Simulation summary

When an O atom (bonded to 2 Ga and 1 Zn; 2.72 Å from the defect) at an O vacancy holding one H (charge -1; as H on metal; the missing O was bonded to 2 Ga and 1 Zn; nearest metals Ga at 1.4 Å, Ga at 1.6 Å, Zn at 1.7 Å, Zn at 3.2 Å and Zn at 3.3 Å) in amorphous Ga-Zn oxide (Ga:Zn = 1:5) is calculated with r2SCAN meta-GGA (remark: such values missed their lab check; a learned potential made the glass; it may ionize in a larger cell; metals trap two of the electrons, and in HSE06 such forms are almost never as stable as charge +1), the ¹⁷O quadrupolar coupling constant C_Q is 4.99 MHz and the quadrupolar asymmetry parameter ηQ is 0.76. We ran G0W0@ωB97X-D3(BJ)//ωB97X-D3(BJ) on gaseous XeF3 (name: xenon trifluoride) (remark: not checked against measurements) and found that its vertical ionization energy from occupied level 13 (counted from the HOMO, degenerate levels as one) is 34.6 eV and its vertical ionization energy from occupied level 14 (counted from the HOMO, degenerate levels as one) is 36.5 eV. When the reaction O-H* + O-SiF3* → (O)2SiF2* + HF (later ligand exchange; following O-H* + SiF4 → O-SiF3* + HF; the grafted Si is bonded to one O of the surface) on amorphous SiO2 with an areal OH density of 4.1 groups/nm² (1.45 nm² cell) is calculated with r2SCAN+rVV10 (remark: one patch of a glass that a learned potential made), the zero-point vibrational energy correction to the barrier height is -0.05 eV and the ZPE contribution to the reaction energy, taken to the separated products is -0.09 eV. When In_Zn–Al_Zn in sphalerite zinc monoselenide (charge 0, Cs symmetry) is calculated with PBEsol at r2SCAN's lattice, the ⟨d(Al–Se)⟩ (defect Al, 3 neighbors, 64-site cell, 1 k-point) is 2.460 Å. We ran r2SCAN+rVV10 + harmonic transition-state theory on rescaled rev-vdW-DF2 geometries and vibrations on near-surface diffusion of atomic O into the Ru(10-10) slab (the most weakly bound atom of an adsorbed layer of 10.1 O atoms/nm² (7 per cell), with the others left on the surface, from its most stable site on the surface to that up to 2.15 Å deep) (remark: not checked against measurements; a lower route may have been missed; the saddle leads to a state with another adatom moved) and found that its log₁₀(k/s⁻¹) at 200 °C is -16.5, its log₁₀(k/s⁻¹) at 300 °C is -11.4 and its log₁₀(k/s⁻¹) at 400 °C is -7.8. We ran r2SCAN with a full core hole on an O atom (of a hydroxyl; neighbours Ga at 1.91 Å (which has 5 O), In at 2.37 Å (6 O); H at 0.974 Å; 0.97 Å from the defect) at interstitial H (charge +1; as a hydroxyl; nearest metals Ga at 2.3 Å, Ga at 2.6 Å, In at 2.6 Å, In at 3.0 Å and Ga at 3.0 Å) in amorphous In-Ga-Zn oxide (In:Ga:Zn = 2:3:1) (remark: such values missed their lab check; a learned potential made the glass) and found that its oxygen K-edge absorption threshold shift ΔE relative to the same atom in the absence of the defect is 1.70 eV and its shift in the center of gravity of the O K-edge absorption relative to the same atom without the defect is 0.72 eV. When the point defect N_O in periclase (magnesium monoxide) (net spin 2 μB at charge +1 and 1 μB at charge 0) is calculated with DD-r2SCAN (remark: such values missed their lab check), the vertical PL energy, conduction band electron captured by the defect at q = +1 is 5.10 eV, the vertical optical transition energy for electron ionization at q = 0 is 7.75 eV, the vertical transition energy for radiative hole capture, initial charge state 0 is 0.87 eV and the vertical excitation energy from the VBM to the defect level, initial charge state +1 is 3.52 eV. We ran r2SCAN meta-GGA on near-interface V_Si in a SiO2/Si0.75Ge0.25(001) stack (Si0.75Ge0.25 strained to Si) (3.5 Å into the Si0.75Ge0.25 from interface 1) (remark: one site in one model; one charge is only metastable; the defect moves or rebonds away from this site; a nearby site is lower; a lower state of another sort isn't counted; the same calculation in HSE06 missed its lab check) and found that its +2/+1 trap level above the Si0.75Ge0.25 valence band edge is -0.09 eV. When a Ga atom (bonded to 1 H at 1.82 Å and 4 N at 1.97 to 2.03 Å; bonded to the added H; 1.6 Å into the GaN from the interface at the N face (000-1) of GaN) at interstitial H (charge -1; 2.3 Å into the GaN from the interface at the N face (000-1) of GaN) in a stack of pseudomorphic Al0.25Ga0.75N layer on a GaN(0001) substrate is calculated with HSE06 ΔSCF (remark: atoms' shifts narrowly missed their lab check; one small model of the interface; the alloy is an ordered stand-in), the Ga 2p core-level shift (CLS) from the mean binding energy inside the GaN in the absence of the defect is -0.74 eV. When Zr on Mo's site beside O on S's site in free-standing monolayer 2H-MoS2 is calculated with HSE06 hybrid DFT (remark: a lower bound, as the guest's own compounds aren't counted; not checked against measurements), the formation energy of the uncharged defect under molybdenum-rich conditions, with zirconium from hexagonal close-packed zirconium and oxygen from O2 gas is -3.21 eV and the formation energy of the uncharged defect under sulfur-rich conditions, with zirconium from hexagonal close-packed zirconium and oxygen from O2 gas is -4.68 eV. We ran r2SCAN meta-GGA on RuSi (ruthenium monosilicide) (space group Pm-3m) (in uniaxial strain normal to (111), lateral lattice held) (remark: past the first instability in r2SCAN) and found that its strain energy at 63% tensile strain is 1450.0 meV per atom, its strain energy at 66% tensile strain is 1527.7 meV per atom, its strain energy at 69% tensile strain is 1605.1 meV per atom and its strain energy at 72% tensile strain is 1682.3 meV per atom. We ran DD-RSH-CAM on the point defect Co_Al in ordered AlSb0.125As0.875 (space group F-43m) (an ordered alloy, on the 16e site with 3 As + 1 Sb neighbours at a mean 2.49 Å) (remark: may be too deep; less sure for a partly filled d or f shell; a less sure level; this method missed its lab check) and found that its trap level Et − Ev (0/1-) is 0.49 eV and its trap depth Ec − Et (0/1-) is 1.29 eV. When the V_O + 2H defect close to the Si4O5N2/Si(001) interface (4.7 Å into the amorphous Si4O5N2 from interface 1) is calculated with HSE06 hybrid DFT (remark: one site in one model; the defect moves or rebonds away from this site; its rebonding leaves an atom further out short of a bond; its depth differs with its charge; not checked against measurements), the binding energy (positive if bound) relative to 2 separate atoms of interstitial H 4.3 Å into the amorphous Si4O5N2 (Fermi level at the VBM of Si) is 3.49 eV. When H/ZnO(10-10) (wurtzite, 4.5 H nm⁻² on the clean surface) (1.34 nm² cell) is calculated with r2SCAN+rVV10, the vacuum potential energy step change from the unmodified surface, relative to the deep-slab potential is 0.33 eV. We ran harmonic transition-state theory on optB88-vdW//rev-vdW-DF2 on *CH3N → *CH2N + *H on Ni2Al3(10-11) (Al-terminated) (remark: the same calculation in rev-vdW-DF2 missed its lab check on barriers) and found that its log10(kf/s⁻¹) at 200 °C is 5.8, its log10(kf/s⁻¹) at 300 °C is 7.0, its log10(kf/s⁻¹) at 400 °C is 7.9 and its log10 of the reverse rate coefficient in s⁻¹ per surface site at 300 °C, for unit coverages of the reacting species is 5.9. We ran RPBE//rev-vdW-DF2 on SiH3SiH2SiH2 adsorbed on the Ni/Si-terminated (111) surface of NiSi precovered with 1.3 iPr-amd per nm² (1.54 nm² cell, iPr-amd: N,N'-diisopropylacetamidinate) (remark: the same calculation in rev-vdW-DF2 missed its lab check on clean surfaces) and found that its E_form using SiH4 gas and H2 gas as references is 0.82 eV. We ran B2GP-PLYP-D3(BJ)//ωB97X-D3(BJ) on the gas-phase dissociative electron attachment e⁻ + SePh2 → SePh + Ph⁻ (remark: not checked against measurements) and found that its reaction threshold energy from thermochemistry at 0 K is 2.11 eV. When Zn_Ga–Fe_Ga in wurtzite gallium mononitride (net spin 4 μB at charge 0 and 5 μB at charge -1, in a metastable form at charge 0) is calculated with HSE06 hybrid DFT (remark: such values missed their lab check), the Franck–Condon relaxation energy in charge state 0 after a vertical transition from charge state -1 is 0.35 eV, the Huang–Rhys S of the final charge state 0 after a vertical transition at the geometry of charge state -1 is 7.0, the 1D effective phonon energy ħΩ, charge 0, 0/-1 CCD is 39 meV, the Franck–Condon relaxation energy in charge state -1 after a vertical transition from charge state 0 is 0.46 eV, the Huang–Rhys S of the final charge state -1 after a vertical transition at the geometry of charge state 0 is 8.4 and the 1D effective phonon energy ħΩ, charge -1, 0/-1 CCD is 46 meV. We ran GGA-PBEsol on the band of the antisymmetric C-H stretch of CH3 bonded to N (the lower in wavenumber of 2 such; 8 modes per cell) at the reacting site after the step O-H* + Hf(NMe2)4 → O-Hf(NMe2)3* + HNMe2 on Si0.5Ge0.5(100), dimers OH-terminated on Si and H-terminated on Ge, alternating sides along the row (1.2 nm² cell) (remark: not checked against measurements; one random arrangement of the alloy; the product may have lower forms) and found that its infrared band strength per cell for out-of-plane polarisation is 100 km/mol. We ran r2SCAN meta-GGA on an In atom (bonded to 6 O; to 5 O without the defect; 3.48 Å from the defect) at an O vacancy (charge +2; the missing O was bonded to 3 Ga; nearest metals Ga at 1.8 Å, Ga at 2.3 Å, Ga at 2.4 Å, Ga at 2.5 Å and In at 3.5 Å) in amorphous In-Ga oxide (In:Ga = 1:5) (remark: such values missed their lab check, which had only other elements; a learned potential made the glass) and found that its indium-115 quadrupolar coupling C_Q is 186 MHz and its quadrupolar asymmetry parameter ηQ is 0.74. When Ca-Hf co-doped h-BN-like AlN (16.7% Ca, 16.7% Hf of cation sites), constrained to be planar (clamped to the wurtzite phase's (0001) plane at +2% biaxial strain, one quasi-random Al32Ca8Hf8N48 cell) is calculated with HSE06 on r2SCAN+rVV10 geometries (remark: not checked against measurements), the valence-band maximum (VBM) position vs. that of the WZ film, with energies lined up at the anions is 0.43 eV and the CBM relative to the wurtzite film's CBM (anion-aligned) is -0.57 eV. We ran HSE06 on r2SCAN geometries on an In atom (bonded to 4 O; 3.37 Å from the defect) at an O vacancy holding one H (charge +1; as H on metal; the missing O was bonded to 4 In; nearest metals In at 2.1 Å, In at 2.1 Å, In at 2.4 Å, In at 2.5 Å and In at 3.5 Å) in amorphous In2O3 (remark: such values missed their lab check, which had only other elements; a learned potential made the glass) and found that its indium-115 quadrupolar coupling C_Q is 286 MHz. We ran harmonic transition-state theory on optB88-vdW//rev-vdW-DF2 on the reaction Rh(CH2CHCH2)3* → Rh(CH2CHCH2)2(CH2CHCH)* + H* on Rh(111) precovered with 1.9 CH2CHCH2 per nm² (1.57 nm² cell) (remark: the same calculation in rev-vdW-DF2 missed its lab check on clean surfaces' barriers; the barrier may be far too high, as the path may not begin at the reactant's lowest pose; may be too fast, as any rise to the separated fragments isn't counted) and found that its log10(kf/s⁻¹) at 200 °C is 3.4, its log10(kf/s⁻¹) at 300 °C is 5.2 and its log10(kf/s⁻¹) at 400 °C is 6.5. When an In atom (bonded to 6 O at 2.10 to 2.45 Å) in In-Ga-O in the amorphous phase (In:Ga at. ratio 2:1) (defect-free, quenched sample 7) is calculated with HSE06 on r2SCAN geometries (remark: such values missed their lab check, which had only other elements; a learned potential made the glass), the indium-115 quadrupolar coupling C_Q is 233 MHz.